Simulation summary

HSE gives the Mg interstitial in diamond (C) (q = +2) (remark: from a small supercell, whose images affect the defect strongly) a radial distance R of the 4 nearest C atoms from Mg of 1.72 angstrom, a force constant k of the Mg–C stretch (4 nearest C atoms) of 33.1 eV/Å², a Mg–C distance (5th to 10th nearest C atoms) of 1.90 angstrom and a Mg–C stretching force constant for the 5th to 10th nearest C atoms of 15.8 eV/Å².